DFT results

When Ni8Ru (I4/mmm) is calculated with DFT-PBEsol, the DOS within ~0.2 eV of EF is 1.446 states/eV per atom, the spin polarisation in the vicinity of the Fermi level is -34.46 % and the largest on-site spin moment is 1.004 μ_B. When FeInY3 (Pm-3m) is calculated with r2SCAN-L, the DOS within ~0.2 eV of EF is 0.801 states/eV per atom. When ordered AlTe0.5S0.5 (P4/mmm) (using the Ga2TeS cell parameters) is calculated with optB88-vdW, the DOS within ~0.2 eV of EF is 0.357 states/eV per atom and the average Fermi velocity is 8.507 10⁵ m/s. We ran DFT-r2SCAN on cobalt distannide (I4/mcm) (+1% uniaxial strain parallel to [100]) and found that its DOS within ~0.2 eV of EF is 0.449 states/eV per atom, its strain-induced change in total energy is 1.047 meV per atom and its uniaxial tensile stress (negative in compression) is 2.002 GPa. When Ti3AlTe6 (R-3) is calculated with v2-sregTM, the DOS within ~0.2 eV of EF is 0.862 states/eV per atom. When FeNi5Pd2 (I4/mmm) (under an applied pressure of 6 GPa) is calculated with r2SCAN+rVV10, the DOS within ~0.2 eV of EF is 0.687 states/eV per atom, the spin polarisation in the vicinity of the Fermi level is -54.60 % and the largest on-site spin moment is 3.110 μ_B. We ran PBEsol+SOC on Ni3Co3Ga2 (Pmmm) and found that its DOS within ~0.2 eV of EF is 1.103 states/eV per atom, its largest on-site spin moment is 1.423 μ_B and its max. abs. orbital moment on a single atom is 0.071 μ_B. When Nb2Ti (Cmcm) ((100) in-plane biaxial strain of +2%) is calculated with DFT-HSE06, the DOS within ~0.2 eV of EF is 1.037 states/eV per atom, the strain-induced change in total energy is 8.748 meV per atom and the avg. in-plane stress (+ = tension) is 3.803 GPa. We ran r2SCAN-L on Ta2Au (C2/m) and found that its DOS within ~0.2 eV of EF is 0.814 states/eV per atom. When Cu4HfZn (F-43m) (-0.5% uniaxial strain parallel to [110]) is calculated with DFT (LDA), the DOS within ~0.2 eV of EF is 0.196 states/eV per atom. We ran optB88-vdW on InPd6V (P4/mmm) and found that its DOS within ~0.2 eV of EF is 0.603 states/eV per atom, its spin polarisation in the vicinity of the Fermi level is 46.50 % and its largest on-site spin moment is 0.691 μ_B. We ran DFT-HSE06 on AuIn2Sc3 (P4/mmm) and found that its DOS within ~0.2 eV of EF is 0.569 states/eV per atom. When Co2NiSc4Zn (R-3m) (+1.5% uniaxial strain parallel to [1-100]) is calculated with DFT-PBEsol, the DOS within ~0.2 eV of EF is 0.700 states/eV per atom, the strain-induced change in total energy is 1.361 meV per atom and the uniaxial tensile stress (negative in compression) is 1.799 GPa. We ran DFT (LDA) on Se2SnTe2Zr (P2/m) and found that its DOS within ~0.2 eV of EF is 0.383 states/eV per atom. When ordered CdMnSe0.5Te1.5 (P3m1) (using the Cd2Zn2SeTe3 cell parameters) is calculated with DFT-PBEsol, the DOS within ~0.2 eV of EF is 0.261 states/eV per atom, the spin polarisation in the vicinity of the Fermi level is -80.82 % and the largest on-site spin moment is 4.178 μ_B. We ran DFT-HSE06 on Hg3Pb2SeTe4 (I4mm) and found that its DOS within ~0.2 eV of EF is 0.272 states/eV per atom. We ran WC on Cu5PtTaTi (Pmm2) ((001) in-plane biaxial strain of -3.6%) and found that its DOS within ~0.2 eV of EF is 0.657 states/eV per atom. When Ge2RuZr2 (P4/mbm) is calculated with DFT-PBEsol, the DOS within ~0.2 eV of EF is 0.342 states/eV per atom, the Voigt–Reuss–Hill shear modulus is 82.32 GPa, the isotropic Young's modulus in the Voigt–Reuss–Hill (VRH) scheme is 212.6 GPa, the elastic constant C11 is 247.0 GPa, the elastic constant C12 is 169.6 GPa and the elastic constant C13 is 114.6 GPa. We ran DFT-PBEsol on Ni2Ti2Zn3 (C2/m) (using the Hf2Ni2Zn3 cell parameters) and found that its DOS within ~0.2 eV of EF is 0.731 states/eV per atom. We ran PBEsol+SOC on AuBiOS (Cmme) and found that its DOS within ~0.2 eV of EF is 0.047 states/eV per atom. When Ge2Ni3Pt (P4mm) is calculated with DFT-r2SCAN, the DOS within ~0.2 eV of EF is 0.224 states/eV per atom. We ran PBEsol+SOC on Fe2SnSi (P4/mmm) and found that its DOS within ~0.2 eV of EF is 0.540 states/eV per atom. We ran DFT-HSE06 on CoPt5Zn4 (P4/mmm) and found that its DOS within ~0.2 eV of EF is 0.214 states/eV per atom, its spin polarisation in the vicinity of the Fermi level is -4.91 % and its largest on-site spin moment is 2.459 μ_B. When Ga2Hf6Rh (P-62m) is calculated with DFT-PBEsol, the DOS within ~0.2 eV of EF is 0.993 states/eV per atom. We ran DFT-r2SCAN on Mn2Co3Ni5 (P4/mmm) (on the lattice of Mn2Pt3Ni5) and found that its DOS within ~0.2 eV of EF is 0.881 states/eV per atom, its spin polarisation in the vicinity of the Fermi level is -70.01 % and its largest on-site spin moment is 3.812 μ_B. We ran vdW-DF-cx on AuZn5 (P-62m) and found that its DOS within ~0.2 eV of EF is 0.161 states/eV per atom. When Rh7Zn (Fm-3m) is calculated with WC (remark: doubtful), the DOS within ~0.2 eV of EF is 1.204 states/eV per atom. We ran DFT-HSE06 on CoLaRuSi2 (I-4m2) and found that its DOS within ~0.2 eV of EF is 0.401 states/eV per atom. When CoRuV6 (Pm-3) is calculated with r2SCAN+rVV10, the DOS within ~0.2 eV of EF is 0.770 states/eV per atom. We ran BEEF-vdW on Pb2Se6Te (P-31m) and found that its DOS within ~0.2 eV of EF is 0.691 states/eV per atom. We ran DFT-r2SCAN on CuSb2Sn (I-42d) ((001) in-plane biaxial strain of +1.5%) and found that its DOS within ~0.2 eV of EF is 0.499 states/eV per atom, its strain-induced change in total energy is 1.651 meV per atom and its avg. in-plane stress (+ = tension) is 0.701 GPa. When Fe3OPt (Pm-3m) (120° magnetic order) is calculated with DFT-PBEsol, the DOS within ~0.2 eV of EF is 1.448 states/eV per atom, the largest on-site spin moment is 2.304 μ_B and the energy referenced to the calculation started from parallel spins is 227.3 meV per Fe atom.